Simulation summary

GdAl₂₃GeSi₅O₄₈ (space group P1) | r2SCAN | ρ 3.88 g/cm^3 | energy above the convex hull of competing phases 73 meV per atom | atomisation energy per atom 6.36 eV per atom